{"compound": "Pd6Ag2Cu3", "space_group": "R-3m", "method": "r2SCAN+D3(BJ)-ATM", "DOS within ~0.4 eV of EF [states/eV per atom]": 0.679}
{"compound": "Sr3LaPd4", "space_group": "P4/mmm", "system": "neutral Sr self-interstitial (Sr_i), 32-atom cell", "method": "PBEsol", "DOS within ~0.4 eV of EF [states/eV per atom]": 0.427}
{"compound": "MnCoO4", "space_group": "Imma", "method": "r2SCAN+rVV10", "remark": "doubtful: the average over energy may be far from the value at the Fermi level itself, and can even change the other way", "DOS within ~0.4 eV of EF [states/eV per atom]": 0.217, "spin polarisation in the vicinity of the Fermi level [%]": -90.78}
{"compound": "Sc4NiPt3Cu4Sn4", "space_group": "P-43m", "method": "r2SCAN", "DOS within ~0.4 eV of EF [states/eV per atom]": 0.335, "ΔH_mix relative to ScPtCuSn (F-43m) and ScNiCuSn (F-43m) [meV atom⁻¹]": 1.082}